Computed values

Hf4CN3 (space group Cmmm), using the Ti4CN3 cell parameters
functional: MS0
calculated band gap: 0.00 eV